Computed values

Rb2Li4Br5Cl (C2) | HISS+SOC | computed energy band gap: 5.9 eV
Sc6PTe3Se2 (C2/m), point defect V_Te^{0} (site 1 of 2), 36-atom host supercell | r²SCAN | average outward displacement of the defect's nearest neighbors: -0.015 angstrom | maximum host-atom displacement: 0.049 angstrom
La2YNi (Pnma), (110) face, 8.6 Å slab | TASK | vacuum work function: 2.4 eV
delafossite CuAlO2 (R-3m), point defect Se_Al, 1-in-7 replacement | AM05 (remark: doubtful: it includes the strain energy of another functional's geometry) | substitution energy: 9.5 eV
SrAg2Zn (R3m), (11-20) surface, 9.1 Å film | r²SCAN | vacuum work function: 3.4 eV
Mg5Sc3 (Cmmm), Mn substituting for Sc (14-fold site), 1 in 12 | optPBE-vdW (remark: doubtful: it includes the strain energy of another functional's geometry) | substitution energy: 1.0 eV
Hf3Ge2 (P4/mbm), point defect Ru_Hf (6-fold site), 1-in-18 replacement | HSE06 | substitution energy: 1.6 eV
Zr3Pt (Pm-3n) | HSE06 | mean density of states in a window of roughly ±0.4 eV centred on EF: 0.704 states/eV per atom
Bi2SbAs5Te6 (Pm) | revTPSS (remark: doubtful: it includes the strain energy of another functional's geometry) | ΔHf: 0.0 eV atom⁻¹
ScZrRuAg (P4mm), (110) face, 9.0 Å slab | PET-OMat-S (machine-learned potential) | E_surf: 1.3 J m⁻²
HfNiAl5 (P4/mmm), point defect H_i^{0}, 28-atom host supercell | vdW-DF2 | mean density of states in a window of roughly ±0.4 eV centred on EF: 0.330 states/eV per atom
Ta2Pd (Fmmm), (001) face, 12.8 Å slab | r²SCAN | vacuum work function: 4.9 eV
NiCN2 (Cmcm), P substituting for N, 1 in 16 | PBEsol | unit cell dimension a: 3.098 angstrom | b lattice parameter: 5.319 angstrom | c-axis lattice parameter: 9.301 angstrom | mean distance between the dopant and the closest atom: 1.631 angstrom | ΔV_atom/V_atom: 3.183 %
Ta8Pt (I4/mmm), (100) face, 9.6 Å slab | HSE06 | computed energy band gap: 0.0 eV
YI3, point defect V_Y^{0} in a sheet, 32-atom host supercell | PBEsol | geometric thickness (center to center of the outermost atoms): 5.067 angstrom | average outward displacement of the defect's nearest neighbors: -0.044 angstrom | maximum host-atom displacement: 1.264 angstrom
Cd2Zn2S3Se (R3m), point defect Mg_Cd (site 1 of 4), 1-in-12 replacement | r²SCAN | unit cell dimension a: 3.998 angstrom | c-axis lattice parameter: 79.85 angstrom | average distance from the dopant site to its 4 nearest neighbors: 2.431 angstrom | ΔV_atom/V_atom: -0.497 %
Ti13Mo13SiC25 (R3) | r2SCAN+SOC | mean density of states in a window of roughly ±0.4 eV centred on EF: 0.103 states/eV per atom
PdGe3P2 (P1) | r²SCAN | volume per atom: 19 Å³/atom
SiC2N4 (Pn-3m), point defect Ge_N, 1-in-16 replacement | HSE06 | computed E_gap (HOMO-LUMO): 0.805 eV | net magnetic moment of the simulation cell (spin only): 1 μB | maximum local spin moment: 0.330 μB
Ca4MgTeS4 (Immm) | PBEsol | transverse elastic wave velocity in the polycrystal: 3.397 km/s | Debye temperature from elastic constants: 393.8 K
Cr3Si-type Nb3Rh, point defect Pb_Rh, 1-in-8 replacement | PBEsol | substitution energy: 1.8 eV
L10 FeNi, (110) face, 8.7 Å slab | mBEEF | mean density of states in a window of roughly ±0.2 eV centred on EF: 0.777 states/eV per atom | spin polarization near the Fermi level: -62.31 % | maximum local spin moment: 3.103 μB
ZrMoN2 (P-6m2), point defect V_N^{0} (next to 2 Mo and 3 Zr), 32-atom host supercell | r²SCAN | mean density of states in a window of roughly ±0.4 eV centred on EF: 0.410 states/eV per atom
HfZrO (P21/c), point defect Ti_Zr, 1-in-8 replacement | r2SCAN+SOC | mean density of states in a window of roughly ±0.4 eV centred on EF: 0.365 states/eV per atom